DFT results

Nb4CdCaO12 (C2/m) was studied in MACE-MPA-0 (machine-learned potential) (remark: doubtful: the cell and its end members may not have kept one structure), where its enthalpy of mixing ΔH_mix from the P-31m end members CaNb2O6 and CdNb2O6 equals 1.467 meV per atom.